Zr2NSe (P4/mmm) was studied in GGA-PBE, where its ΔE_f equals -0.82 eV atom⁻¹. NbTaCN (P3m1, trigonal) ((10-10) plane strained biaxially by -3.6%) was studied in r2SCAN meta-GGA, where its N(E) within ~0.2 eV of E_F equals 0.529 states/eV per atom, its ⟨v_F⟩ equals 4.415 10⁵ m/s, its elastic strain energy equals 24.61 meV atom⁻¹ and its average of the two in-plane principal stresses (tension taken as positive) equals -6.958 GPa. Within GGA-PBEsol, CoFe4 (Fmmm, orthorhombic) is found to have a magnetization M of 2.26 μB per atom. Within GGA-PBEsol, alpha-quartz GeO2 (P3121) (remark: doubtful: it includes the strain energy of another functional's geometry) is found to have a ΔE_f of -1.62 eV atom⁻¹. In the lab, it shows a formation enthalpy of -131.7 kcal/mol (quartz type). Within PET-OMat-S (machine-learned potential), L10 GaMn (P4/mmm, tetragonal) is found to have a softest optical mode frequency at q = 0 (negative if unstable) of 185.4 1/cm. Zn2GeSiN4 (Pc, monoclinic) ((010) plane strained biaxially by -1.5%) was studied in GGA-PBEsol, where its longest Zn bond length in the first coordination shell equals 2.031 Å and its strain along the (010) plane normal equals 1.022 %. Within PET-OMat-S (machine-learned potential), TaZnN2 (P-6m2, hexagonal) is found to have a ΔE_f of -0.49 eV atom⁻¹. Within PBE+D3(BJ), 1T-SnSSe (uniaxial [11-20] strain of +3.6%, laterally clamped) (remark: without LO-TO splitting) is found to have a highest optical phonon frequency at Γ of 294 1/cm. Within GGA-PBE, ScGa2N3 (P6_3mc, hexagonal) is found to have a second-order elastic constant C13 of 96.18 GPa, a second-order elastic constant C33 of 263.7 GPa, a second-order elastic constant C44 of 51.46 GPa, a ν_H of 0.306, a longitudinal wave velocity of the polycrystalline aggregate of 7.062 km/s and a S-wave velocity of the polycrystalline material of 3.730 km/s. magnesium tin nitride (P3m1, trigonal) ((0001) plane strained biaxially by -1%) was studied in WC, where its average volume per atom equals 14.3 Å³/atom. SnGeO4 (Cmmm) (+1% biaxial strain in the (001) plane) was studied in rigid-ion Morse (force field), where its elastic strain energy equals 3.070 meV atom⁻¹ and its average of the two in-plane principal stresses (tension taken as positive) equals 4.556 GPa. Si3Ge3N8 (Pm, monoclinic) ((010) plane strained biaxially by +0.75%) was studied in GGA-PBEsol, where its a equals 7.903 Å, its b-axis length equals 2.996 Å, its c-axis length equals 7.931 Å, its density equals 4.215 g/cm³, its average nearest-neighbor distance ⟨d_NN⟩ equals 1.775 Å and its shortest bond length from Si to its first coordination sphere equals 1.736 Å. V2HfH4 (I4_1/a, tetragonal) ((001) plane strained biaxially by -1.5%) was studied in PET-OMat-S (machine-learned potential), where its elastic strain energy equals 2.992 meV atom⁻¹ and its average of the two in-plane principal stresses (tension taken as positive) equals -3.930 GPa. Within GGA-PBE, Ti3ZnLa2O10 (I-4m2, tetragonal) (at p = 4 GPa) is found to have a volume change of -2.903 %. IrPt (R-3m) (-1.5% biaxial strain in the (10-10) plane) was studied in GGA-PBEsol, where its calculated band gap equals 0.00 eV. YHfCoNi (Pmc21) was studied in SevenNet-0 (machine-learned potential), where its bulk modulus B equals 111 GPa. Within PBE+D3(BJ), SiAsCl (Ima2, orthorhombic) (remark: doubtful) is found to have a directional harmonic mean hole mass ⟨1/m_h*⟩⁻¹ of 1.775 mₑ. SnSi3O8 (C2/m, monoclinic) (using the GeSi3O8 cell parameters) was studied in HSE06@PBE, where its calculated band gap equals 6.12 eV. Within DFT-LDA, SnCdS2 (P4mm, tetragonal) (at p = 1 GPa) is found to have a N(E) within ~0.2 eV of E_F of 0.208 states/eV per atom and a ⟨v_F⟩ of 4.033 10⁵ m/s. Within PET-OMat-S (machine-learned potential), AlInSb2 (R3m, rhombohedral) is found to have a total-energy difference E − E(ordered F-43m) of 0.144 meV atom⁻¹. Mg2STe (P3m1, trigonal) ((11-20)-plane biaxial strain: +2%, cell clamped out of plane) was studied in SCAN, where its calculated direct band gap equals 1.909 eV. Within HSE06@PBE, zinc telluride (P6_3mc, hexagonal) ((0001)-plane biaxial strain: +2%, cell clamped out of plane) is found to have a calculated direct band gap of 1.931 eV. As measured, unstrained ZnTe (zincblende, F-43m) has a band gap of 2.3 eV. SnTi2Ba3O9 (Pmm2, orthorhombic) (+1.5% uniaxial strain parallel to [010]) was studied in GGA-PBEsol, where its longest Sn bond length in the first coordination shell equals 2.131 Å and its avg. transverse strain ε_T equals -0.444 %. PdPtV6 (Pm-3, cubic) was studied in GGA-PBEsol, where its bulk modulus B equals 228 GPa.